PET-MAD, on structures that it relaxed and DFT didn't run on (010) Ni6Ge3Sb surface (space group Pmc21) (remark: on (010)) finished: activation energy for dissociative chemisorption of H2(g) (ML potential energies and geometries) = 0.00 eV
PET-MAD, on structures that it relaxed and DFT didn't run on (111) RhZnSb surface (space group F-43m) (remark: on the Zn side of (111), nearest to Rh) finished: activation energy for dissociative chemisorption of H2(g) (ML potential energies and geometries) = 0.26 eV, transition-state energy for H2 dissociation (MLIP energies and geometries) = 0.26 eV
PET-MAD, on structures that it relaxed and DFT didn't run on (0001) Ni3GeSi5 surface (space group P3m1) (remark: on the Si side of (0001), next to Si) finished: activation energy for dissociative chemisorption of H2(g) (ML potential energies and geometries) = 0.83 eV, transition-state energy for H2 dissociation (MLIP energies and geometries) = 0.83 eV, MLIP energy of adjacent coadsorbed H2 fragments (MLIP-relaxed structures) = -0.81 eV
PET-MAD, on structures that it relaxed and DFT didn't run on Mo4O7 (space group P-1), (010) surface (remark: on (010), with the saddle 0.32 eV below the gas) finished: activation energy for dissociative chemisorption of H2(g) (ML potential energies and geometries) = 0.00 eV
PET-MAD, on structures that it relaxed and DFT didn't run on Mn10RhPd33I2 (space group Amm2), (001) surface (remark: on the second side of (001), next to Pd) finished: activation energy for dissociative chemisorption of H2(g) (ML potential energies and geometries) = 1.46 eV, transition-state energy for H2 dissociation (MLIP energies and geometries) = 1.46 eV
PET-MAD, on structures that it relaxed and DFT didn't run on NbGaSi (space group Cmcm), (010) surface (remark: on (010), next to Nb and Si) finished: activation energy for dissociative chemisorption of H2(g) (ML potential energies and geometries) = 0.51 eV, transition-state energy for H2 dissociation (MLIP energies and geometries) = 0.51 eV, MLIP energy of adjacent coadsorbed H2 fragments (MLIP-relaxed structures) = 0.28 eV
PET-MAD, on structures that it relaxed and DFT didn't run on IrIn3 (space group P42/mnm), (111) surface (remark: on (111), nearest to Ir) finished: activation energy for dissociative chemisorption of H2(g) (ML potential energies and geometries) = 0.28 eV, transition-state energy for H2 dissociation (MLIP energies and geometries) = 0.28 eV, MLIP energy of adjacent coadsorbed H2 fragments (MLIP-relaxed structures) = -0.30 eV
PET-MAD, on structures that it relaxed and DFT didn't run on (001) CoNi2Bi2S2 surface (space group C2/m) (remark: on (001), next to Co) finished: activation energy for dissociative chemisorption of H2(g) (ML potential energies and geometries) = 1.12 eV, transition-state energy for H2 dissociation (MLIP energies and geometries) = 1.12 eV, MLIP energy of adjacent coadsorbed H2 fragments (MLIP-relaxed structures) = 1.10 eV
PET-MAD, on structures that it relaxed and DFT didn't run on (110) TiTa2V2O10 surface (space group P-421m) (remark: on (110), next to O, Ta and V) finished: activation energy for dissociative chemisorption of H2(g) (ML potential energies and geometries) = 1.19 eV, activation energy for H2* dissociation (ML potential energies and geometries) = 1.64 eV, transition-state energy for H2 dissociation (MLIP energies and geometries) = 1.19 eV
PET-MAD, on structures that it relaxed and DFT didn't run on (0001) In5Al7N7 surface (space group P3m1) (remark: on the first side of (0001), next to In) finished: activation energy for dissociative chemisorption of H2(g) (ML potential energies and geometries) = 1.38 eV, transition-state energy for H2 dissociation (MLIP energies and geometries) = 1.38 eV, MLIP energy of adjacent coadsorbed H2 fragments (MLIP-relaxed structures) = 1.01 eV
PET-MAD, on structures that it relaxed and DFT didn't run on (20-1) B-type yttrium oxide surface (remark: on (20−1), nearest to O and Y) finished: activation energy for dissociative chemisorption of H2(g) (ML potential energies and geometries) = 0.71 eV, transition-state energy for H2 dissociation (MLIP energies and geometries) = 0.71 eV, MLIP energy of adjacent coadsorbed H2 fragments (MLIP-relaxed structures) = 0.50 eV
PET-MAD, on structures that it relaxed and DFT didn't run on (111) nickel disilicide surface (space group Fm-3m) (remark: on (111), next to Si) finished: activation energy for dissociative chemisorption of H2(g) (ML potential energies and geometries) = 0.81 eV, transition-state energy for H2 dissociation (MLIP energies and geometries) = 0.81 eV, MLIP energy of adjacent coadsorbed H2 fragments (MLIP-relaxed structures) = -0.80 eV